First-principles data

(0001) face of beta-Si3N4 covered with 6.0 OH and 6.0 NH per nm², ordered monolayer of the silanetriol C11H26O3Si (O-H* + R-Si(OH)3 → O-Si(OH)2R* + H2O, R = undecyl), 4 × 10¹⁴ molecules/cm², 2 per cell | rev-vdW-DF2 (remark: not checked against measurements; the silanes aren't cross-linked) | ΔE_rxn per molecule (vs uncoated surface + gas, negative if favourable) -1.12 eV | energy change per unit area on reaction of the gas with the uncoated surface (negative if energy is released) -4.5 eV/nm²
wurtzite AlN with Y on 25% of the cation sites, with the dopants confined to every second basal plane, stress-free, Al36Y12N48 cell | PBEsol (remark: the same calculation in r2SCAN+rVV10 missed its lab check) | in-plane optical dielectric constant (perpendicular to c) 5.60 | optical dielectric constant along the c-axis 5.43